Simulation summary

Fe2Pd8Bi [C2/m] was studied in r²SCAN, where its mean Bader atomic volume of iron equals 10.7 Å^3, its mean Bader atomic volume of palladium equals 16.2 Å^3 and its mean Bader atomic volume of bismuth equals 18.8 Å^3.